crystal & space group & functional & remark & LiAg$_3$Cl$_4$–LiCu$_3$Cl$_4$ mixing energy (I$\bar{4}$2m endmembers as reference) [meV atom⁻¹] \\
\hline
LiCu$_2$AgCl$_4$ & I$\bar{4}$ & r2SCAN0 & doubtful: it includes the strain energy of another functional's geometry & 3.949 \\